Simulation summary

Compound; Space group; System; Theory; Remark; Result; measured
Cl1 Fe1 O2 Sr1; C2/m; (010)-oriented surface, 7.8-Å-thick slab; GGA-PBEsol; not the ground state; net magnetization 0.80 Bohr magnetons per atom; -
Hg1 Pb2 S3; C2/m; (100)-oriented surface, 18.0-Å-thick slab; HISS+SOC; -; calculated energy band gap 1.35 eV; -
C4 Hf1 Si2 W1; P3m1; (11-20)-oriented surface, 8.0-Å-thick slab; GGA-PBEsol; -; γ_surf 1.74 J/m2; -
Al1 Pt1 Y4 Zn2; R-3m; (11-20)-oriented surface, 12.4-Å-thick slab; r2SCAN+SOC; doubtful: it includes the strain energy of another functional's geometry; γ_surf 1.13 J/m2; -
Cl5 Co1 Cs3; I4/mcm; neutral Cu in an interstitial position, 36-atom host supercell; r2SCAN+rVV10; -; "total spin moment per cell 11 Bohr magnetons; maximum site-projected spin moment 2.537 Bohr magnetons"; -
1T-HfS2; P-3m1; Cr substituting for Hf, 1 in 9; PBEsol+U+SOC; doubtful: the moment doesn't fit the electron count, so bands are partly filled on this k-mesh; "calculated widest DOS gap near the Fermi level E_F 0.915 eV; calculated E_LUMO − E_HOMO 0.000 eV"; HfS2 (P-3m1): band gap 1.96 eV (n-type)
half-Heusler MgPdSb; -; (110)-oriented surface, 15.5-Å-thick slab; DFT-LDA; doubtful; N(E) within ~0.2 eV of E_F 0.434 states/eV per atom; -
α-Ti; P6_3/mmc; substitutional Pd dopant, 1 out of 36; HSE; -; energy of substitution -0.74 eV; -
Ag1 Hf1 Zr2; P4/mmm; (110)-oriented surface, 8.9-Å-thick slab; HSE; -; vacuum work function 3.87 eV; -
osbornite (TiN); -; -; r²SCAN; -; bulk modulus 296 GPa; bulk modulus 292 GPa
Cu1 Ge2 La2 Ni1; P-6m2; (11-20)-oriented surface, 4.2-Å-thick slab; GGA-PBEsol; -; γ_surf 1.34 J/m2; -
Ga1 Hf1 Rh2; I4/mmm; neutral vacancy on the Hf sublattice, pure-element reservoirs, 32-atom supercell; r2SCAN+SOC; -; formation energy 3.69 eV; -